Calculated properties

Co1 Ga1 O3 (C2/m), without spin polarization by r2SCAN+U -> ΔE$_{f}$ -1.6 eV/atom